First-principles data

- Cd3Al3SbAs2Se3 (Cm): PBEsol (remark: doubtful) mean electronic dielectric constant ε∞ 9.109, orientationally averaged refractive index in the long-wavelength limit 3.018
- LiMgBi (P63mc): PBEsol elastic stiffness coefficient c44 11.90 GPa, ν_VRH 0.323, longitudinal sound speed in the polycrystalline material 2.931 km s⁻¹, transverse wave speed cT in a polycrystalline solid 1.500 km s⁻¹, Debye temperature derived from elastic moduli 170.8 K
- monoclinic AgSb3S6 (C2/m): r2SCAN heat of formation -0.22 eV atom⁻¹
- tetragonal NbPt (P4/mmm): HSE06 average DOS within approximately ±0.2 eV of the Fermi level 0.401 states/eV per atom, mean magnitude of the group velocity on the Fermi surface 8.718 10⁵ m/s
- rhombohedral SrMgC2O6 (R-3): HSE06 calculated energy gap 7.06 eV
- tetragonal ordered MoGe0.5Si1.5 (P4/nmm): r²SCAN+D3(BJ)-ATM+SOC V/N 13.6 A^3/atom
- In2AlN3 (P3m1), at 5 GPa: r2SCAN lowest ω_opt(Γ) (< 0 if imaginary) 68.72 1/cm, direction-averaged lattice contribution to the thermal conductivity at room temperature 64.93 W/(m·K), lattice thermal conductivity perpendicular to the c axis at room temperature 72.68 W/(m·K), phonon thermal conductivity along the c-axis at room temperature 49.45 W/(m·K), isotopically pure lattice thermal conductivity κ_pure at room temperature, averaged over x, y and z 65.41 W/(m·K)
- ZnCdSSe (Cm), +1% biaxial strain in the (001) plane, other dimensions held: PBEsol (remark: doubtful) mean electronic dielectric constant ε∞ 6.860, orientationally averaged refractive index in the long-wavelength limit 2.619
- monoclinic Bi2Te3 (C2/m): r²SCAN+D3(BJ) calculated density 7.666 g/cm^3, average nearest-neighbor distance ⟨dNN⟩ 2.948 Å, a 15.73 Å, cell parameter along the b axis 4.321 Å, cell parameter along the c axis 10.24 Å, ∠(a, c) of the conventional cell 94.56 deg; vs measured: Bi2Te3 (hexagonal, R-3m): density 7.74 g/cm³ (298 K)
- FeTaO4 (I-4m2), -3.6% biaxial strain in the (001) plane: MN15-L maximum local spin moment 4.201 μB; vs measured: unstrained FeTaO4 (P42/mnm): ordered moment 2.96 μB (for Fe, 77 K)
- trigonal InAl2N3 (P-3m1): PBEsol calculated energy gap 2.48 eV
- tetragonal Ti4TaIr3 (I4/mmm): PET-OMat-S (machine-learned potential) shear modulus (VRH average) 73.38 GPa, Young's modulus E in the Hill approximation 196.0 GPa, elastic stiffness coefficient c11 304.5 GPa, elastic stiffness coefficient c12 139.3 GPa, elastic stiffness coefficient c13 148.2 GPa, elastic stiffness coefficient c33 310.1 GPa
- tetragonal Ta7Pt (I4/mmm), [100] axis strained by -1.5%, remaining dimensions unchanged: HSE06 calculated energy gap 0.00 eV
- rhombohedral Ag3Au3O4 (R-3m): SevenNet-l3i5 (machine-learned potential) heat of formation -0.04 eV atom⁻¹
- Y3AuZn2 (P-3m1): LDA heat of formation -0.54 eV atom⁻¹
- monoclinic Ca2C3 (C2/m): r2SCAN (remark: without LO-TO splitting) highest-frequency Γ mode without LO–TO splitting 1673 1/cm